Calculated properties

Compound & Symmetry & Case & Method & Remark & Result \\
\hline
a-Si$_3$N$_4$ with 4.3 NH$_2$/nm² and 4.3 NH/nm² & - & reaction Ru(chd)(CO)3 → RuC9H8O3(NH2)* (in which the surface's Si-N bond parts, with what it took from the surface in brackets; Ru(chd)(CO)3 = tricarbonyl(1,3-cyclohexadiene)ruthenium) at a full inhibitor layer of butanal (bound by butanal → C4H8O*; 0.9 per nm²), surface cell area 1.16 nm² & ωB97M-V//r2SCAN+rVV10 & not checked against measurements; its edge-sharing tetrahedra may be unusually reactive; one patch of a glass that a learned potential made; the slab has a lower form & transition-state energy (relative to the separated reactants) 0.72 eV; activation barrier (from the adsorbed state) 1.60 eV; shift of the transition-state energy by the inhibitor (inhibited less uninhibited surface, each at its best site) -0.25 eV; reaction energy (from the separated reactants to the adsorbed products) 0.29 eV \\
α-Al$_2$O$_3$ & - & defect pair of C at the Al position and a missing Al atom (C$_{\mathrm{Al}}$–v$_{\mathrm{Al}}$), charge -1, spin 1/2, about C1 symmetry, nucleus: Al with 6 O at 1.84 to 1.98 Å, 1.87 Å from the atom with the most spin & PBEsol on HSE06 geometries & - & quadrupole coupling eQVzz/h of ²⁷Al -1.73 MHz; net spin on the atom (in its Voronoi cell) -0.003 electrons \\
the reaction AlH(CH3)2Cl* → Al(CH3)2Cl* + H* on Al-terminated γ-TiAl(110) & - & - & rev-vdW-DF2 & this method missed its lab check; a bond is so stretched that an adsorbate may be little more than its pieces; the saddle has no imaginary mode on a rigid slab & activation barrier from the adsorbed reactant 0.01 eV \\
Ru(0001) with an adatom & - & reaction Ru(hfac)3* → Ru(hfac)3(g) at the added Ru atom (originally bonded to 3 Ru), 1.57 nm² cell & RPBE//r2SCAN+rVV10 & not checked against measurements; crowded by its periodic images; its electronic state is in doubt & desorption energy of the etch product -1.13 eV \\
amorphous indium zinc oxide with an atomic In:Zn ratio of 5:1 & - & In atom (with a share of the trapped electrons; neighbours O at 2.12, 2.16 and 2.19 Å; nearest metal Zn at 2.78 Å; 2.99 Å from the defect) at interstitial H (charge -1; as a hydroxyl; nearest metals Zn at 2.5 Å, In at 2.6 Å, In at 2.8 Å, In at 2.9 Å and In at 2.9 Å) & HSE06 ΔSCF on r2SCAN geometries & not checked against measurements; a learned potential made the glass; it may ionize in a larger cell; metals trap two of the electrons, and in HSE06 such forms are almost never as stable as charge +1; includes a lasting rearrangement of the glass; without the cell's charged background, about 0.2 eV higher per unit of positive charge & core-level In 3d binding-energy shift (relative to its element's mean in the defect-free film) -0.65 eV \\
isolated neutral Sc–Rh diatomic system & - & lowest state identified, atoms colliding head-on, vs. initial relative kinetic energy & scalar-relativistic CCSD(T) & not checked against measurements & distance of closest approach (at 1000 eV) 0.587 Å; distance of closest approach (at 3000 eV) 0.4027 Å \\
Ru(CH$_2$C(CH)CH$_2$)* on Al-terminated RuAl(100) & - & - & RPBE//rev-vdW-DF2 & the same calculation in rev-vdW-DF2 missed its lab check & formation energy (against Ru(s), CH4(g) and H2(g)) 5.78 eV \\
[VF$_5$(OH)]- (solvent: water) & - & octahedral, spin multiplicity 1 & ωB97M-V/SMD//B3LYP-D4 with no outer waters & - & lowest Wiberg bond order from V to F 0.66; highest Wiberg bond order from V to F 0.76; Wiberg bond order from V to hydroxide 1.11 \\
the transition state of the gas-phase reaction Ti(N(CH3)2)4 + cyclo[CH2SiH2CH2SiH2] → Ti(CH2SiH2CH2SiH2N(CH3)2)(N(CH3)2)3 & - & singlet path; second reactant: a molecular model of a carbosilane ring of two Si; surface modeled: a low-k organosilicate & ωB97X-D3(BJ) & another of the model's groups binds in the highest saddle, which may lie too low & Si-N distance (forming bond) 1.89 Å; Si-N Mayer bond order (forming bond) 0.71 \\
the gas-phase dissociative electron attachment e⁻ + IrFCl → IrF⁻ + Cl & - & - & B2GP-PLYP-D3(BJ)//ωB97X-D3(BJ) & not checked against measurements & thermochemical threshold energy at 0 K 2.30 eV \\
(101) surface of α-cristobalite SiO$_2$ with a single-silanol density of 4.9 nm⁻² & - & O atom (in C9H24HfN3O3; bonded to 2 O) of the adsorbed product of the step O-Hf(NEtMe)3* + O3 → O-Hf(NEtMe)2(NMeCHMe-OOOH)* (earlier: Hf(NEtMe)4 binds at O-H and loses NEtMe as HNEtMe), at a coverage of 0.61/nm² & HSE06 ΔSCF on r2SCAN+rVV10 geometries & its lab check passed, but had no case like this; the product may have lower forms; less sure, as electrons probably drifted into a level that the hole pulls down & core-level O 1s binding energy (from the vacuum level of the adsorbate-free surface, calibrated to one measured line) 540.40 eV; core-level O 1s binding-energy shift (relative to the substrate's own line) 2.45 eV \\
reaction MoCp(CO)2(NO)* → Mo(CO)2(NO)* + (Cp)* on Mo(321) & - & - & r2SCAN+rVV10//rev-vdW-DF2 & the same calculation in rev-vdW-DF2 missed its lab check; it probably has a faster way to split; only an estimate, as no saddle converged; further bonds break past the saddle & activation barrier from the adsorbed reactant 1.44 eV; energy of the transition state relative to the gas-phase reactant -5.64 eV \\
La$_2$O$_3$ glass & - & over 5 supercells of 105 atoms each & PBE0-D3(BJ) on r2SCAN+rVV10 geometries & a learned potential made the glass & theoretical median gap at Γ with tail states 5.51 eV \\
the gas-phase reaction ZrCpCl3 → ZrCl3 + Cp & - & - & a collision-limit estimate on ωB97M(2)//PBE0-D3(BJ) & not checked against measurements & log10 of an upper bound on the high-pressure rate constant in s⁻¹ (200 °C) -26.1; log10 of an upper bound on the high-pressure rate constant in s⁻¹ (300 °C) -18.0; log10 of an upper bound on the high-pressure rate constant in s⁻¹ (400 °C) -12.3 \\
Nb & Im-3m, cubic & substitutional Cl (Cl_Nb) in the off-centre configuration & r²SCAN & not checked against measurements & formation energy relative to that of Cl's most stable site 0.36 eV \\
reaction ZnCl(NH$_2$)(g) + e⁻ → ZnCl(g) + NH$_2$⁺(g) + 2e⁻ & - & - & r2SCAN-D4//ωB97X-D3(BJ) & not checked against measurements & thermochemical threshold energy at 0 K 14.41 eV \\